Calculated properties

diamond cubic Si (Fd-3m, no. 227), (111) surface, 15.7 Å film, hydrogen-capped; GGA-PBE; electron affinity: 3.83 eV